Task: estimate the r2SCAN meta-GGA result for the (110) surface of HfAlC2 (P4/mmm) (6.8 Å film).
Answer: mean distance to the nearest neighbour 2.175 Å, distance between the film's outermost nuclei 4.554 Å and shortest distance between two atoms 2.034 Å

Q: What does r2SCAN+D3(BJ) give for a two-dimensional structure of ZrTi3Te8 (R-3m, rhombohedral) (number of layers: 3)?
A: The mean distance to the nearest neighbour is 2.787 Å, the height between the outermost atoms is 17.31 Å and the mean spacing of the layers is 6.907 Å.

Task: estimate the HSE06 hybrid DFT result for the (010) surface of YWN3 (Pmc21) (5.9 Å film).
Answer: mean distance to the nearest neighbour 1.929 Å, distance between the film's outermost nuclei 4.670 Å and shortest distance between two atoms 1.780 Å

Task: estimate the HSE06 hybrid DFT result for the Sr4BiTe2Br (100) surface (I4/mmm, tetragonal) (13.2 Å thick).
Answer: mean distance to the nearest neighbour 3.272 Å, distance between the film's outermost nuclei 10.31 Å and shortest distance between two atoms 3.211 Å